DFT results

Within DFT (r2SCAN), BaGaSn2 (space group P21/m, no. 11) is found to have a states at the Fermi level of 0.25 per eV per atom.
Within DFT (r2SCAN), Nb5W2 (space group I4/mmm) is found to have a states at the Fermi level of 0.97 per eV per atom.